Simulation summary

We ran PBEsol+DMFT on the Ga3Fe2 (0001) surface (P-3m1) (14.6 Å film) and found that its maximum long-time d-shell magnetic moment in the paramagnetic phase is 1.803 μ_B and its max. d-shell μ_inst is 2.313 μ_B. When PdV2Te6 (C2/m) is calculated with PBEsol+DMFT, the maximum long-time d-shell magnetic moment in the paramagnetic phase is 1.367 μ_B, the max. d-shell μ_inst is 2.255 μ_B and the effective mass enhancement is 2.297. We ran PBEsol+DMFT on CoTiSi (P-62m) and found that its maximum long-time d-shell magnetic moment in the paramagnetic phase is 0.158 μ_B and its max. d-shell μ_inst is 1.609 μ_B. We ran PBEsol+DMFT on PtCo3Sc2 (R-3m) and found that its maximum long-time d-shell magnetic moment in the paramagnetic phase is 0.355 μ_B and its max. d-shell μ_inst is 1.483 μ_B.